titanium orthosilicate in P2, point defect $\mathrm{Vac_{Ti}}^{0}$ (site 2 of 2), 36-atom cell, μ$_{i}$ = μ$_{i}$(pure element) | MACE-MPA-0 (machine-learned potential) | defect formation energy 16.27 eV
ordered Ge$_{0.5}$Si$_{2.5}$N$_{4}$ in Pm, point defect $\mathrm{Vac_{N}}^{0}$ (site 2 of 8), 28-atom cell, μ$_{i}$ = μ$_{i}$(pure element) | PET-OMat-S (machine-learned potential) | defect formation energy 4.59 eV
TaSn$_{2}$S$_{3}$Se$_{3}$, point defect $\mathrm{Vac_{Se}}^{0}$ (site 1 of 3) in a sheet, 27-atom cell, μ$_{i}$ = μ$_{i}$(pure element) | PET-OMat-S (machine-learned potential) | defect formation energy 1.02 eV
Sr$_{4}$SiIBr$_{3}$ in P-43m, point defect $\mathrm{Vac_{Sr}}^{0}$, 36-atom cell, μ$_{i}$ = μ$_{i}$(pure element) | MACE-MPA-0+D3(BJ) (machine-learned potential) | defect formation energy 0.87 eV